DFT-r2SCAN gives La2Cu3Au [Fmmm] a La 5d electron count per atom (filled states) of 2.3, a mean energy of the filled lanthanum 5d states measured from the Fermi level of -2.36 eV, a La 4f electron count per atom (filled states) of 0.2, a mean energy of the filled lanthanum 4f states measured from the Fermi level of -2.02 eV, a Cu 3d electron count per atom (filled states) of 9.7 and a mean energy of the filled copper 3d states measured from the Fermi level of -3.04 eV.
DFT-r2SCAN predicts that In1 Pd3 Sr3 [Cmcm, orthorhombic] has a Pd 4d electron count per atom (filled states) of 9.6, a mean energy of the filled palladium 4d states measured from the Fermi level of -2.83 eV, an In 5s electron count per atom (filled states) of 1.5, a mean energy of the filled indium 5s states measured from the Fermi level of -5.61 eV, an In 5p electron count per atom (filled states) of 2.5 and a mean energy of the filled indium 5p states measured from the Fermi level of -2.22 eV.
r2SCAN+rVV10 predicts that Br3 Cl1 Th1 [C2/m, monoclinic] has a Th 6d electron count per atom (filled states) of 2.1, a Th 5f electron count per atom (filled states) of 0.6, an occupied Th 5f band centre relative to the VBM of -1.30 eV, a Br 4p electron count per atom (filled states) of 5.2, an occupied Br 4p band centre relative to the VBM of -1.69 eV and a Cl 3p electron count per atom (filled states) of 5.3.
DFT-r2SCAN gives PtU2S4 [Fdd2] a Pt 5d electron count per atom (filled states) of 8.8, an occupied Pt 5d band centre relative to the VBM of -2.75 eV, a U 6d electron count per atom (filled states) of 2.4, a U 5f electron count per atom (filled states) of 2.9, an occupied U 5f band centre relative to the VBM of -0.98 eV and a S 3p electron count per atom (filled states) of 4.4.
DFT-r2SCAN gives Ba1 H6 La1 Na1 [P3, trigonal] a H 1s electron count per atom (filled states) of 1.4 and an occupied H 1s band centre relative to the VBM of -1.16 eV.
DFT-r2SCAN gives Co1 In1 Nb1 Rh1 [F-43m, cubic] an In 5s electron count per atom (filled states) of 1.1, a mean energy of the filled indium 5s states measured from the Fermi level of -7.01 eV, an In 5p electron count per atom (filled states) of 2.5 and a mean energy of the filled indium 5p states measured from the Fermi level of -3.46 eV.
DFT-r2SCAN predicts that B4 Mo2 Ti3 W1 [Amm2, orthorhombic] has a Ti 3d electron count per atom (filled states) of 2.9, a mean energy of the filled titanium 3d states measured from the Fermi level of -1.94 eV, a W 5d electron count per atom (filled states) of 4.9, a mean energy of the filled tungsten 5d states measured from the Fermi level of -3.04 eV, a Mo 4d electron count per atom (filled states) of 5.2 and a mean energy of the filled molybdenum 4d states measured from the Fermi level of -2.89 eV.
DFT-r2SCAN gives Ba1 Ga1 Zn1 [P-6m2, hexagonal] a Ga 4p electron count per atom (filled states) of 3.3 and a mean energy of the filled gallium 4p states measured from the Fermi level of -1.39 eV.
DFT-r2SCAN predicts that Al8 La3 Mg1 [R3m, rhombohedral] has a La 5d electron count per atom (filled states) of 2.5, a mean energy of the filled lanthanum 5d states measured from the Fermi level of -2.11 eV, a La 4f electron count per atom (filled states) of 0.2, a mean energy of the filled lanthanum 4f states measured from the Fermi level of -1.35 eV, an Al 3p electron count per atom (filled states) of 2.2 and a mean energy of the filled aluminum 3p states measured from the Fermi level of -3.02 eV.
r2SCAN+rVV10 predicts that Te1 Y1 [P-6m2, hexagonal] has an Y 4d electron count per atom (filled states) of 2.2, a Te 5s electron count per atom (filled states) of 1.6, a mean energy of the filled tellurium 5s states measured from the Fermi level of -12.18 eV, a Te 5p electron count per atom (filled states) of 4.5 and a mean energy of the filled tellurium 5p states measured from the Fermi level of -3.82 eV.
r2SCAN+rVV10 gives S1 Se1 Sn1 [P6_3mc, hexagonal] a Sn 5s electron count per atom (filled states) of 1.2, an occupied Sn 5s band centre relative to the VBM of -7.52 eV, a Sn 5p electron count per atom (filled states) of 2.0, a Se 4p electron count per atom (filled states) of 4.4, an occupied Se 4p band centre relative to the VBM of -1.83 eV and a S 3p electron count per atom (filled states) of 4.5.
DFT-r2SCAN gives Cu1 Ge1 Pt2 [Cmcm, orthorhombic] a Pt 5d electron count per atom (filled states) of 9.0, a mean energy of the filled platinum 5d states measured from the Fermi level of -3.69 eV, a Cu 3d electron count per atom (filled states) of 9.7, a mean energy of the filled copper 3d states measured from the Fermi level of -2.52 eV, a Ge 4s electron count per atom (filled states) of 1.5 and a mean energy of the filled germanium 4s states measured from the Fermi level of -9.46 eV.
DFT-r2SCAN gives Cu2 Ga1 La1 Si1 [I4mm, tetragonal] a Ga 4s electron count per atom (filled states) of 1.2, a mean energy of the filled gallium 4s states measured from the Fermi level of -6.56 eV, a Ga 4p electron count per atom (filled states) of 2.5, a mean energy of the filled gallium 4p states measured from the Fermi level of -2.68 eV, a Si 3p electron count per atom (filled states) of 3.2 and a mean energy of the filled silicon 3p states measured from the Fermi level of -2.98 eV.
DFT-r2SCAN predicts that Cu2 Zr1 [I4/mmm, tetragonal] has a Zr 4d electron count per atom (filled states) of 3.3, a mean energy of the filled zirconium 4d states measured from the Fermi level of -2.42 eV, a Cu 3d electron count per atom (filled states) of 9.7 and a mean energy of the filled copper 3d states measured from the Fermi level of -3.60 eV.
r2SCAN+U predicts that Cs1 O3 U1 [Pm-3m, cubic] has an O 2p electron count per atom (filled states) of 4.7 and an occupied O 2p band centre relative to the VBM of -2.22 eV.
r2SCAN+rVV10 gives Au2 Cs3 Rb1 Sb2 [Pm, monoclinic] a Sb 5s electron count per atom (filled states) of 1.7, an occupied Sb 5s band centre relative to the VBM of -8.46 eV, a Sb 5p electron count per atom (filled states) of 4.4 and an occupied Sb 5p band centre relative to the VBM of -1.42 eV.
DFT-r2SCAN gives Ba2Cu5Si4 [C2/m] a Ba 5p electron count per atom (filled states) of 6.0, a mean energy of the filled barium 5p states measured from the Fermi level of -13.84 eV, a Cu 3d electron count per atom (filled states) of 9.7, a mean energy of the filled copper 3d states measured from the Fermi level of -3.57 eV, a Si 3p electron count per atom (filled states) of 3.5 and a mean energy of the filled silicon 3p states measured from the Fermi level of -3.26 eV.
DFT-r2SCAN gives Al4 Cd1 O7 [C2/c, monoclinic] a Cd 4d electron count per atom (filled states) of 9.9, an occupied Cd 4d band centre relative to the VBM of -6.00 eV, an Al 3p electron count per atom (filled states) of 0.7, an occupied Al 3p band centre relative to the VBM of -3.51 eV, an O 2p electron count per atom (filled states) of 5.2 and an occupied O 2p band centre relative to the VBM of -2.51 eV.
DFT-r2SCAN gives Cu1 La1 Si3 Y1 [Fmmm, orthorhombic] a La 5d electron count per atom (filled states) of 2.4, a mean energy of the filled lanthanum 5d states measured from the Fermi level of -2.43 eV, a La 4f electron count per atom (filled states) of 0.1, a mean energy of the filled lanthanum 4f states measured from the Fermi level of -2.29 eV, an Y 4d electron count per atom (filled states) of 2.1 and a mean energy of the filled yttrium 4d states measured from the Fermi level of -2.39 eV.
DFT-r2SCAN gives Ba2 La1 O6 Zr1 [C2/m, monoclinic] a Ba 5p electron count per atom (filled states) of 5.9, a mean energy of the filled barium 5p states measured from the Fermi level of -10.60 eV, a La 5d electron count per atom (filled states) of 1.3, a mean energy of the filled lanthanum 5d states measured from the Fermi level of -2.01 eV, a La 4f electron count per atom (filled states) of 0.3 and a mean energy of the filled lanthanum 4f states measured from the Fermi level of -1.03 eV.
r2SCAN+rVV10 gives C20H20N6NiO10 [P-1, triclinic] a Ni 3d electron count per atom (filled states) of 8.3, an occupied Ni 3d band centre relative to the VBM of -1.42 eV, a C 2p electron count per atom (filled states) of 2.6, an occupied C 2p band centre relative to the VBM of -5.53 eV, an O 2p electron count per atom (filled states) of 4.6 and an occupied O 2p band centre relative to the VBM of -4.34 eV.
DFT-r2SCAN gives Al1 La1 Pd2 [Pnma, orthorhombic] an Al 3p electron count per atom (filled states) of 2.1 and a mean energy of the filled aluminum 3p states measured from the Fermi level of -2.63 eV.
r2SCAN+rVV10 gives Br2 C2 N2 O2 [P2_12_12_1, orthorhombic] a Br 4p electron count per atom (filled states) of 4.9 and an occupied Br 4p band centre relative to the VBM of -2.61 eV.
DFT-r2SCAN gives In6 Ni1 [P4/mmm, tetragonal] a Ni 3d electron count per atom (filled states) of 8.9, a mean energy of the filled nickel 3d states measured from the Fermi level of -1.81 eV, an In 5s electron count per atom (filled states) of 1.2, a mean energy of the filled indium 5s states measured from the Fermi level of -5.00 eV, an In 5p electron count per atom (filled states) of 1.8 and a mean energy of the filled indium 5p states measured from the Fermi level of -3.60 eV.
r2SCAN+rVV10 predicts that Ba1 Rb2 S7 U2 [I4/mmm, tetragonal] has a Rb 4p electron count per atom (filled states) of 6.0, an occupied Rb 4p band centre relative to the VBM of -10.13 eV, a Ba 5p electron count per atom (filled states) of 6.0, an occupied Ba 5p band centre relative to the VBM of -12.90 eV, a U 6d electron count per atom (filled states) of 2.8 and a U 5f electron count per atom (filled states) of 2.9.
r2SCAN+rVV10 gives Cu1 Pa1 Se4 Tl1 [P2_1/m, monoclinic] a Tl 6s electron count per atom (filled states) of 1.9, a mean energy of the filled thallium 6s states measured from the Fermi level of -4.91 eV, a Tl 6p electron count per atom (filled states) of 0.9, a Cu 3d electron count per atom (filled states) of 9.6, a mean energy of the filled copper 3d states measured from the Fermi level of -2.84 eV and a Pa 6d electron count per atom (filled states) of 2.8.
DFT-r2SCAN predicts that F5 Rb1 Sb1 [P1, triclinic] has a F 2p electron count per atom (filled states) of 5.6 and an occupied F 2p band centre relative to the VBM of -3.51 eV.
r2SCAN+rVV10 predicts that C4H18Ca2Cl4O8 [P2_1/c, monoclinic] has a Cl 3p electron count per atom (filled states) of 5.7 and an occupied Cl 3p band centre relative to the VBM of -1.21 eV.
DFT-r2SCAN gives In4 Nb1 Ti5 [P4/mmm, tetragonal] a Ti 3d electron count per atom (filled states) of 2.9, a mean energy of the filled titanium 3d states measured from the Fermi level of -1.26 eV, a Nb 4d electron count per atom (filled states) of 4.4, a mean energy of the filled niobium 4d states measured from the Fermi level of -1.26 eV, an In 5s electron count per atom (filled states) of 1.1 and a mean energy of the filled indium 5s states measured from the Fermi level of -6.22 eV.
r2SCAN+rVV10 predicts that Bi1 Cd1 Rb1 Te3 [P2_1/m, monoclinic] has a Rb 4p electron count per atom (filled states) of 6.0, an occupied Rb 4p band centre relative to the VBM of -10.98 eV, a Bi 6s electron count per atom (filled states) of 2.0, an occupied Bi 6s band centre relative to the VBM of -10.24 eV, a Bi 6p electron count per atom (filled states) of 2.5 and a Cd 4d electron count per atom (filled states) of 10.
DFT-r2SCAN gives BaCoNiGe2 [I-4m2] a Ge 4s electron count per atom (filled states) of 1.6, a mean energy of the filled germanium 4s states measured from the Fermi level of -8.82 eV, a Ge 4p electron count per atom (filled states) of 3.3 and a mean energy of the filled germanium 4p states measured from the Fermi level of -2.92 eV.
r2SCAN+rVV10 predicts that Mg1 Te1 [P4/m, tetragonal] has a Te 5s electron count per atom (filled states) of 1.9, an occupied Te 5s band centre relative to the VBM of -9.80 eV, a Te 5p electron count per atom (filled states) of 5.3 and an occupied Te 5p band centre relative to the VBM of -1.25 eV.